{"compound": "clean Ru(0001) slab relative to AlN(0001) with NH3 on one quarter of the topmost Al atoms and NH2 on all the others", "system": "initial uptake of tricarbonyl(trimethylenemethane)ruthenium after the inhibitor trimethoxy(propyl)silane (100 Pa; a full layer wherever it stays), precursor pressure of 10 Pa", "method": "transition-state theory on optB88-vdW//r²SCAN+rVV10 (no better than guessing on published processes)", "remark": "r2SCAN+rVV10 missed its lab check on sticking probabilities; first steps on ideal surfaces, not a film's selectivity; this approach missed its lab check on selectivity; uptake on AlN may be too low; uptake on Ru(0001) may be too high", "log10 of the uptake rate on Ru(0001) over that on AlN (150 °C)": 8.9, "log10 of the uptake rate on Ru(0001) over that on AlN (250 °C)": 6.9, "log10 of the uptake rate on Ru(0001) over that on AlN (350 °C)": 5.6}